CCSD(T)//ωB97X-D3(BJ) predicts that the gas-phase conversion of MoF6 to Mo(PH2)F5 via protonolysis by PH3 with release of HF (remark: the same calculation in ωB97M-V missed its lab check on transition metals' reaction enthalpies) has a 298 K reaction enthalpy of 69.5 kJ mol⁻¹. r²SCAN on HSE06 geometries gives the carbon–carbon complex (CB–CB) in BN [F-43m] (charge +1, spin 1/2, about Cs symmetry, nucleus: B with 4 N at 1.55 to 1.60 Å, 2.56 Å from the atom with the most spin, mean of 2 alike) (remark: in a test radical the isotropic part was over 25% off the all-electron value) an a_iso(¹¹B) of 6.58 MHz and an axial part b of the boron-11 hyperfine tensor (where A∥ = a + 2b) of 1.25 MHz.